Relaxed structures from a DFT study of interstitial K at the perfect 60° dislocation in Si (Fd-3m)

They can include metastable forms and reference structures, such as a clean host or a free molecule. Learned potentials proposed many of the starting structures, and made any amorphous part.

The defect in the dipole's cell (KSi576, charge +1), relaxed in r2SCAN:
577
Lattice="18.2425 -18.9558 -1.0481 21.6862 18.9558 0.6063 0 0 15.3992" pbc="T T T"
Si 23.809 -0.403 -0.177
Si 25.938 0.467 -0.221
Si 17.622 -2.762 -0.06
Si 19.828 -16.201 0.004
Si 22.113 -15.403 0.019
Si 22.255 -5.928 0.049
Si 15.473 -3.599 0.007
Si 22.094 -3.562 -0.033
Si 24.3 -2.741 -0.018
Si 15.495 -15.429 0.057
Si 15.642 -13.078 0.129
Si 22.275 -13.035 0.069
Si 24.548 -12.273 0.11
Si 17.847 -12.249 0.084
Si 17.89 -9.89 0.104
Si 24.592 -9.878 0.108
Si 20.101 -9.087 0.08
Si 13.499 -6.833 0.143
Si 20.044 -6.724 0.05
Si 26.839 -6.653 0.121
Si 15.64 -5.951 0.086
Si 29.094 -3.312 0.13
Si 11.298 -3.181 0.142
Si 13.541 -9.15 0.171
Si 26.848 -9.079 0.167
Si 29.094 -5.766 0.183
Si 11.342 -9.879 0.338
Si 31.546 -2.64 0.338
Si 10.892 -0.933 0.331
Si 32.288 -0.344 0.363
Si 9.128 -6.144 0.48
Si 38.811 -0.427 0.502
Si 34.548 0.398 0.489
Si 6.913 -6.784 0.602
Si 9.144 -3.858 0.586
Si 34.963 2.737 0.715
Si 4.993 -2.748 0.753
Si 30.794 3.856 0.88
Si 33.028 6.772 0.873
Si 5.439 -0.413 0.965
Si 7.712 0.308 1.036
Si 1.157 0.411 0.967
Si 30.81 6.14 0.992
Si 29.073 0.926 1.063
Si 8.402 2.618 1.132
Si 28.597 9.866 1.138
Si 28.644 3.162 1.336
Si 10.841 3.288 1.342
Si 10.84 5.741 1.296
Si 26.436 6.816 1.338
Si 13.088 9.056 1.312
Si 26.398 9.135 1.308
Si 24.303 13.067 1.347
Si 17.674 5.911 1.434
Si 24.292 5.941 1.398
Si 13.093 6.63 1.36
Si 19.884 6.709 1.433
Si 19.835 9.072 1.4
Si 15.343 9.857 1.372
Si 22.046 9.878 1.376
Si 22.097 12.236 1.393
Si 15.394 12.251 1.365
Si 17.667 13.018 1.409
Si 24.46 15.418 1.414
Si 15.618 2.724 1.497
Si 22.301 2.75 1.546
Si 17.825 3.546 1.518
Si 24.449 3.589 1.479
Si 17.842 15.386 1.453
Si 20.127 16.187 1.468
Si 13.972 -0.46 1.676
Si 20.529 -0.415 1.73
Si 27.153 -0.28 1.706
Si 16.11 0.387 1.666
Si 22.703 0.408 1.738
Si 18.765 -15.399 1.941
Si 18.75 -3.57 1.882
Si 25.513 -3.51 1.94
Si 14.373 -2.81 1.927
Si 20.933 -2.762 1.871
Si 16.529 -16.236 1.962
Si 18.932 -13.039 1.998
Si 21.17 -12.24 1.994
Si 21.217 -9.873 2.005
Si 16.798 -9.096 2.034
Si 23.455 -9.086 2.022
Si 16.736 -6.744 2.011
Si 23.411 -6.707 1.986
Si 18.92 -5.929 1.968
Si 25.646 -5.894 2.021
Si 12.363 -3.91 2.046
Si 27.753 -2.64 1.976
Si 14.586 -12.255 2.062
Si 14.614 -9.92 2.092
Si 27.972 -9.926 2.111
Si 30.233 -6.63 2.128
Si 12.434 -6.192 2.121
Si 32.523 -5.889 2.239
Si 31.319 0.77 2.155
Si 10.236 -9.165 2.302
Si 32.659 -3.504 2.263
Si 35.003 -2.765 2.339
Si 10.229 -6.865 2.364
Si 35.524 -0.435 2.42
Si 37.79 0.381 2.445
Si 5.865 -5.965 2.55
Si 8.126 -2.953 2.545
Si 5.939 -3.638 2.646
Si 31.778 2.983 2.747
Si 33.985 3.632 2.66
Si 10.846 -0.901 2.776
Si 34.067 5.958 2.769
Si 2.197 -0.4 2.894
Si 4.484 0.404 2.934
Si 8.569 -0.671 2.957
Si 4.956 2.741 2.992
Si 29.715 6.826 2.972
Si 29.697 9.13 3.034
Si 7.301 3.463 3.058
Si 7.42 5.854 3.092
Si 27.551 6.042 3.242
Si 9.708 6.595 3.197
Si 11.962 9.893 3.219
Si 25.308 9.934 3.226
Si 12.148 2.623 3.322
Si 14.284 5.875 3.306
Si 16.518 6.69 3.346
Si 23.186 6.729 3.321
Si 16.482 9.07 3.307
Si 23.135 9.083 3.295
Si 18.72 9.858 3.325
Si 18.775 12.226 3.332
Si 25.345 12.26 3.257
Si 21.016 13.028 3.328
Si 25.546 2.801 3.423
Si 14.393 3.492 3.386
Si 27.64 3.711 3.372
Si 21.003 5.917 3.365
Si 21.195 15.388 3.384
Si 23.438 16.219 3.368
Si 12.687 0.304 3.504
Si 18.987 2.747 3.465
Si 21.168 3.559 3.451
Si 17.216 -0.426 3.633
Si 19.379 0.4 3.627
Si 23.904 -0.399 3.687
Si 26.061 0.49 3.699
Si 22.096 -3.56 3.818
Si 17.63 -2.769 3.797
Si 24.31 -2.744 3.842
Si 19.827 -16.198 3.856
Si 15.483 -15.423 3.897
Si 22.108 -15.397 3.868
Si 22.272 -13.032 3.918
Si 17.846 -12.249 3.933
Si 20.101 -9.086 3.929
Si 20.045 -6.722 3.897
Si 15.638 -5.959 3.941
Si 22.258 -5.926 3.898
Si 15.484 -3.604 3.852
Si 11.22 -3.002 3.855
K 29.215 -0.394 3.853
Si 15.637 -13.071 3.969
Si 24.544 -12.272 3.958
Si 17.889 -9.89 3.953
Si 24.587 -9.881 3.956
Si 26.842 -9.089 4.017
Si 13.51 -6.875 4.048
Si 26.82 -6.667 3.973
Si 29.082 -5.825 4.039
Si 29.055 -3.404 3.993
Si 13.543 -9.185 4.051
Si 11.336 -9.907 4.194
Si 31.551 -2.657 4.179
Si 32.17 -0.279 4.174
Si 9.136 -6.099 4.317
Si 34.479 0.428 4.327
Si 6.923 -6.758 4.443
Si 9.135 -3.801 4.409
Si 38.817 -0.433 4.36
Si 5.018 -2.749 4.619
Si 34.941 2.756 4.559
Si 33.016 6.74 4.733
Si 1.143 0.417 4.813
Si 30.796 3.777 4.77
Si 5.54 -0.425 4.856
Si 30.8 6.079 4.857
Si 7.883 0.288 4.974
Si 8.434 2.624 4.992
Si 28.599 9.889 4.982
Si 26.424 6.853 5.131
Si 26.394 9.165 5.126
Si 10.856 3.296 5.2
Si 10.847 5.746 5.151
Si 24.292 5.947 5.242
Si 13.097 6.633 5.212
Si 13.089 9.058 5.166
Si 15.344 9.857 5.224
Si 22.047 9.878 5.226
Si 15.396 12.249 5.221
Si 22.099 12.238 5.244
Si 24.309 13.062 5.207
Si 15.608 2.723 5.344
Si 28.709 2.979 5.339
Si 24.436 3.592 5.335
Si 17.67 5.907 5.285
Si 19.883 6.706 5.286
Si 19.835 9.071 5.252
Si 17.669 13.013 5.26
Si 17.844 15.378 5.308
Si 24.476 15.417 5.278
Si 20.125 16.183 5.319
Si 22.291 2.755 5.391
Si 17.822 3.54 5.368
Si 13.84 -0.505 5.497
Si 16.005 0.375 5.5
Si 20.541 -0.416 5.563
Si 22.703 0.412 5.56
Si 18.754 -3.574 5.736
Si 20.935 -2.763 5.723
Si 16.516 -16.232 5.808
Si 18.758 -15.402 5.791
Si 18.927 -13.042 5.85
Si 21.167 -12.243 5.846
Si 23.407 -6.71 5.839
Si 18.926 -5.932 5.819
Si 12.29 -3.741 5.809
Si 25.517 -3.517 5.803
Si 14.376 -2.813 5.764
Si 27.134 -0.307 5.822
Si 14.595 -12.277 5.92
Si 21.214 -9.875 5.856
Si 16.8 -9.097 5.886
Si 23.452 -9.09 5.874
Si 16.743 -6.743 5.862
Si 12.386 -6.066 5.937
Si 25.642 -5.899 5.881
Si 27.761 -2.652 5.888
Si 14.628 -9.951 5.953
Si 27.973 -9.921 5.963
Si 30.234 -6.627 5.998
Si 10.239 -9.147 6.142
Si 32.521 -5.874 6.086
Si 32.655 -3.482 6.129
Si 10.22 -6.844 6.203
Si 35.001 -2.758 6.187
Si 31.353 0.653 6.211
Si 35.491 -0.424 6.256
Si 37.773 0.385 6.284
Si 5.883 -5.959 6.404
Si 8.187 -2.952 6.418
Si 5.984 -3.629 6.51
Si 29.051 0.905 6.528
Si 33.999 3.621 6.533
Si 31.808 2.934 6.634
Si 34.073 5.949 6.627
Si 2.177 -0.396 6.724
Si 4.444 0.416 6.743
Si 4.955 2.747 6.833
Si 29.707 6.846 6.811
Si 8.772 -0.729 6.914
Si 7.301 3.478 6.899
Si 7.418 5.864 6.938
Si 29.701 9.147 6.873
Si 9.708 6.601 7.047
Si 27.566 3.894 7.149
Si 27.5 6.177 7.06
Si 23.14 9.086 7.144
Si 11.964 9.895 7.074
Si 25.325 9.91 7.083
Si 25.363 12.247 7.112
Si 12.15 2.591 7.181
Si 14.39 3.482 7.239
Si 14.281 5.867 7.159
Si 21.01 5.916 7.216
Si 16.514 6.685 7.196
Si 23.193 6.734 7.171
Si 16.48 9.065 7.158
Si 18.717 9.855 7.175
Si 18.772 12.223 7.183
Si 21.011 13.025 7.177
Si 21.187 15.384 7.233
Si 23.423 16.223 7.21
Si 18.989 2.747 7.315
Si 25.541 2.819 7.274
Si 21.171 3.556 7.306
Si 17.213 -0.421 7.448
Si 12.751 0.278 7.426
Si 23.776 -0.409 7.544
Si 19.387 0.4 7.459
Si 17.622 -2.763 7.641
Si 25.888 0.477 7.615
Si 19.828 -16.201 7.705
Si 22.113 -15.403 7.719
Si 15.473 -3.599 7.707
Si 22.093 -3.564 7.671
Si 24.3 -2.741 7.696
Si 15.488 -15.431 7.76
Si 15.639 -13.081 7.83
Si 22.275 -13.035 7.769
Si 17.845 -12.251 7.785
Si 24.548 -12.273 7.811
Si 17.889 -9.892 7.804
Si 24.592 -9.878 7.809
Si 20.099 -9.088 7.781
Si 13.498 -6.834 7.843
Si 20.043 -6.725 7.751
Si 26.838 -6.653 7.826
Si 15.639 -5.952 7.785
Si 22.254 -5.929 7.751
Si 11.298 -3.181 7.841
Si 13.54 -9.151 7.871
Si 26.848 -9.079 7.869
Si 29.092 -5.765 7.891
Si 29.092 -3.311 7.852
Si 11.341 -9.88 8.038
Si 31.539 -2.634 8.047
Si 10.893 -0.933 8.029
Si 32.235 -0.327 8.125
Si 9.128 -6.143 8.179
Si 38.812 -0.428 8.208
Si 34.512 0.4 8.208
Si 6.913 -6.784 8.3
Si 9.144 -3.858 8.284
Si 34.955 2.734 8.423
Si 4.993 -2.747 8.451
Si 30.794 3.847 8.596
Si 33.026 6.771 8.575
Si 5.44 -0.413 8.664
Si 7.713 0.308 8.735
Si 1.158 0.411 8.669
Si 30.81 6.132 8.697
Si 8.402 2.618 8.831
Si 28.597 9.867 8.836
Si 29.042 0.932 8.933
Si 10.842 3.287 9.041
Si 10.841 5.741 8.996
Si 26.432 6.824 9.037
Si 13.088 9.054 9.018
Si 26.396 9.141 9.006
Si 24.303 13.067 9.045
Si 28.637 3.184 9.058
Si 17.673 5.912 9.133
Si 24.287 5.949 9.101
Si 13.093 6.63 9.061
Si 19.884 6.71 9.132
Si 19.835 9.072 9.099
Si 15.343 9.859 9.072
Si 22.046 9.878 9.074
Si 22.097 12.237 9.091
Si 15.393 12.254 9.069
Si 17.668 13.018 9.109
Si 24.461 15.417 9.113
Si 15.618 2.724 9.197
Si 22.297 2.751 9.25
Si 17.825 3.546 9.218
Si 24.441 3.6 9.191
Si 17.841 15.385 9.16
Si 20.126 16.186 9.171
Si 13.971 -0.459 9.375
Si 20.514 -0.416 9.438
Si 16.109 0.387 9.365
Si 27.176 -0.293 9.499
Si 22.683 0.407 9.456
Si 18.763 -15.399 9.641
Si 18.748 -3.571 9.582
Si 25.536 -3.5 9.649
Si 14.373 -2.809 9.626
Si 20.93 -2.762 9.574
Si 16.527 -16.238 9.662
Si 18.931 -13.039 9.698
Si 21.17 -12.239 9.694
Si 21.218 -9.871 9.705
Si 16.795 -9.099 9.734
Si 23.456 -9.082 9.723
Si 16.735 -6.746 9.711
Si 23.416 -6.702 9.687
Si 18.918 -5.931 9.668
Si 25.65 -5.885 9.725
Si 12.363 -3.909 9.745
Si 27.778 -2.612 9.711
Si 14.58 -12.261 9.763
Si 14.612 -9.925 9.792
Si 27.973 -9.924 9.812
Si 30.23 -6.623 9.838
Si 12.435 -6.191 9.82
Si 32.52 -5.883 9.94
Si 10.237 -9.162 10.002
Si 32.644 -3.497 9.977
Si 34.993 -2.763 10.041
Si 31.197 0.716 9.958
Si 10.23 -6.862 10.064
Si 35.513 -0.433 10.126
Si 37.782 0.38 10.146
Si 5.865 -5.963 10.248
Si 8.126 -2.952 10.244
Si 5.94 -3.637 10.345
Si 33.965 3.618 10.365
Si 10.846 -0.9 10.474
Si 31.762 2.943 10.457
Si 34.06 5.947 10.47
Si 2.202 -0.401 10.593
Si 4.487 0.404 10.633
Si 8.569 -0.671 10.656
Si 4.957 2.741 10.691
Si 29.715 6.833 10.672
Si 29.698 9.135 10.733
Si 7.302 3.463 10.758
Si 7.42 5.855 10.792
Si 27.545 6.066 10.945
Si 9.708 6.596 10.897
Si 11.962 9.898 10.921
Si 25.307 9.938 10.925
Si 12.148 2.623 11.022
Si 14.285 5.874 11.007
Si 16.518 6.69 11.045
Si 23.182 6.736 11.023
Si 16.482 9.07 11.007
Si 23.134 9.088 10.995
Si 18.72 9.858 11.024
Si 18.776 12.225 11.032
Si 25.345 12.263 10.956
Si 21.016 13.027 11.027
Si 25.55 2.806 11.126
Si 14.393 3.492 11.086
Si 27.631 3.745 11.079
Si 21.001 5.919 11.065
Si 21.197 15.386 11.084
Si 23.439 16.218 11.067
Si 12.687 0.304 11.203
Si 18.984 2.748 11.166
Si 21.165 3.561 11.154
Si 17.21 -0.426 11.335
Si 19.369 0.401 11.332
Si 23.909 -0.392 11.392
Si 26.071 0.494 11.406
Si 22.101 -3.557 11.518
Si 17.629 -2.768 11.497
Si 24.315 -2.74 11.542
Si 19.829 -16.198 11.554
Si 15.474 -15.431 11.595
Si 22.109 -15.395 11.567
Si 22.274 -13.03 11.617
Si 17.844 -12.252 11.632
Si 20.101 -9.086 11.628
Si 20.046 -6.722 11.597
Si 15.639 -5.958 11.641
Si 22.259 -5.924 11.598
Si 15.483 -3.604 11.552
Si 11.221 -3 11.555
Si 15.634 -13.077 11.667
Si 24.546 -12.268 11.657
Si 17.889 -9.891 11.652
Si 24.592 -9.875 11.656
Si 26.847 -9.077 11.716
Si 13.511 -6.873 11.747
Si 26.837 -6.652 11.671
Si 29.088 -5.765 11.732
Si 29.081 -3.314 11.683
Si 13.545 -9.183 11.75
Si 11.339 -9.902 11.894
Si 31.509 -2.641 11.882
Si 32.085 -0.309 11.886
Si 9.137 -6.097 12.016
Si 34.425 0.409 12.015
Si 6.923 -6.754 12.142
Si 9.136 -3.799 12.109
Si 38.823 -0.434 12.053
Si 5.019 -2.749 12.319
Si 34.933 2.735 12.254
Si 33.019 6.746 12.432
Si 1.147 0.417 12.509
Si 30.806 3.793 12.463
Si 5.542 -0.425 12.556
Si 30.804 6.091 12.557
Si 7.884 0.288 12.674
Si 8.435 2.624 12.692
Si 28.599 9.895 12.681
Si 26.419 6.867 12.835
Si 26.392 9.176 12.828
Si 10.856 3.296 12.9
Si 10.847 5.746 12.85
Si 24.291 5.953 12.941
Si 13.097 6.634 12.911
Si 13.089 9.058 12.865
Si 15.344 9.857 12.924
Si 22.047 9.879 12.928
Si 15.395 12.249 12.919
Si 22.099 12.239 12.945
Si 24.31 13.063 12.908
Si 15.607 2.724 13.045
Si 28.718 3.002 13.017
Si 24.436 3.6 13.031
Si 17.67 5.908 12.985
Si 19.882 6.707 12.987
Si 19.835 9.072 12.952
Si 17.669 13.013 12.959
Si 17.842 15.378 13.004
Si 24.477 15.416 12.978
Si 20.125 16.183 13.017
Si 22.293 2.756 13.091
Si 17.82 3.541 13.069
Si 13.838 -0.505 13.198
Si 16.002 0.376 13.202
Si 20.539 -0.415 13.263
Si 22.7 0.413 13.257
Si 18.753 -3.574 13.434
Si 20.934 -2.762 13.42
Si 27.238 -0.323 13.376
Si 16.517 -16.232 13.503
Si 18.758 -15.402 13.488
Si 18.928 -13.042 13.547
Si 21.168 -12.242 13.545
Si 23.412 -6.707 13.537
Si 18.927 -5.931 13.518
Si 12.29 -3.74 13.508
Si 25.533 -3.512 13.498
Si 14.376 -2.812 13.464
Si 14.598 -12.275 13.618
Si 21.216 -9.874 13.555
Si 16.801 -9.096 13.585
Si 23.454 -9.087 13.572
Si 16.744 -6.742 13.561
Si 12.387 -6.064 13.636
Si 25.647 -5.894 13.575
Si 27.78 -2.642 13.557
Si 14.63 -9.949 13.652
Si 27.974 -9.919 13.66
Si 30.23 -6.618 13.682
Si 10.241 -9.144 13.841
Si 32.52 -5.875 13.784
Si 32.647 -3.485 13.811
Si 10.221 -6.842 13.903
Si 34.996 -2.758 13.881
Si 35.497 -0.424 13.926
Si 31.382 0.664 13.883
Si 37.777 0.385 13.972
Si 29.097 0.886 14.047
Si 5.883 -5.959 14.105
Si 8.188 -2.952 14.118
Si 5.984 -3.629 14.21
Si 34.007 3.626 14.225
Si 31.82 2.942 14.323
Si 34.077 5.952 14.324
Si 2.178 -0.396 14.422
Si 4.445 0.416 14.443
Si 4.955 2.747 14.533
Si 29.707 6.856 14.507
Si 8.771 -0.728 14.615
Si 7.301 3.478 14.599
Si 7.419 5.865 14.637
Si 29.701 9.155 14.572
Si 9.708 6.603 14.745
Si 27.575 3.899 14.834
Si 27.502 6.181 14.757
Si 23.14 9.087 14.846
Si 11.962 9.903 14.769
Si 25.325 9.912 14.788
Si 25.363 12.249 14.814
Si 12.15 2.591 14.881
Si 14.39 3.482 14.939
Si 14.281 5.867 14.858
Si 21.01 5.917 14.916
Si 16.514 6.685 14.896
Si 23.194 6.734 14.872
Si 16.48 9.065 14.857
Si 18.717 9.856 14.875
Si 18.772 12.223 14.882
Si 21.011 13.025 14.878
Si 21.188 15.384 14.931
Si 23.424 16.223 14.909
Si 18.989 2.747 15.015
Si 25.554 2.817 14.955
Si 21.172 3.557 15.005
Si 17.213 -0.421 15.148
Si 12.75 0.277 15.127
Si 19.388 0.4 15.158
